DFT results

r²SCAN with HSE06 band edges run on Sr₃CaHf₄O₁₂ (Pm, no. 6), aluminum on the hafnium site, site 2c at 0.99 0.25 0.47 finished: unpaired-electron count n_unp at a net charge of +2 = 1, unpaired-electron count n_unp at a net charge of +1 = 0.00, unpaired-electron count n_unp at a net charge of 0 = 1, unpaired-electron count n_unp at a net charge of -1 = 0.00
r2SCAN meta-GGA run on Y₀.₇₅Nb₀.₂₅B₂ (P6/mmm, no. 191), random-alloy phase finished: mixing enthalpy ΔH_mix = -17.4 meV/atom, solid-solution interaction parameter W = -0.278 eV per shared site, ρ = 5.49 g/cc, (V − V_Vegard)/V_Vegard = -1.0 %